First-principles data

Compound  Symmetry  System  Theory  Remark  Result
4H-SiC  P63mc  B on Si's site next to F on C's site, 4H polytype, charge +1, spin 1/2, on the hexagonal site of Si and the quasi-cubic site of C, about C1 symmetry, nucleus: F with 2 Si at 1.83 to 1.85 Å, part of the defect, 2.57 Å from the atom with the most spin  PBEsol on HSE06 geometries  this charge is never the stable one; in a test radical the isotropic part was over 25% off the all-electron value  a_iso(¹⁹F) 1461 MHz; anisotropic ¹⁹F hyperfine constant b (A∥ = a + 2b) 42.9 MHz
InGaZnO4  P2/m  complex of F at an interstitial site and W incorporated on the In sublattice, Ga and Zn ordered in rows, charge +1, spin 1/2, on the In site with 6 O at a mean 2.19 Å, about Cs symmetry, nucleus: F with 2 In at 2.19 Å, 3 O at 2.21 to 2.46 Å and 1 Ga at 2.33 Å, part of the defect, 3.52 Å from the atom with the most spin  DD-PBE0 on HSE06 geometries  sensitive to the k-mesh; rough, as it's sensitive to the k-mesh  a_iso(¹⁹F) -5.02 MHz; anisotropic ¹⁹F hyperfine constant b (A∥ = a + 2b) -2.51 MHz
ordered Hf0.5Zr0.5O2  Pc  complex of Sc incorporated on the Hf sublattice and F incorporated on the O sublattice, polar orthorhombic phase, Hf and Zr in alternate (001) planes, charge -1, spin 1/2, on the O site with 2 Hf and 1 Zr at a mean 2.11 Å, about C1 symmetry, nucleus: F with 1 Sc at 2.13 Å, 1 Hf at 2.24 Å and 1 Zr at 2.34 Å, part of the defect, 2.34 Å from the atom with the most spin  DD-PBE0 on HSE06 geometries  -  a_iso(¹⁹F) 32.8 MHz; anisotropic ¹⁹F hyperfine constant b (A∥ = a + 2b) 4.85 MHz; net spin within the atom's Voronoi cell 0.011 electrons
HfO2  Pca2_1  complex of Y incorporated on the Hf sublattice and F incorporated on the O sublattice, charge -1, spin 1/2, on the O site with 3 Hf at a mean 2.10 Å, about C1 symmetry, nucleus: F with 2 Hf at 2.16 to 2.20 Å and 1 Y at 2.36 Å, part of the defect, 2.16 Å from the atom with the most spin  PBEsol on HSE06 geometries  this charge is never the stable one; the electron may be partly the host's own; in a test radical the isotropic part was over 25% off the all-electron value  a_iso(¹⁹F) -3.47 MHz; anisotropic ¹⁹F hyperfine constant b (A∥ = a + 2b) 3.48 MHz